Simulation summary

1. CaMn2O4 (space group Fdd2): a study of an altermagnet's splitting in HSE06 (with r²SCAN's k-mesh correction) (remark: from a coarse k-mesh) mean altermagnetic splitting in HSE06 0.018 eV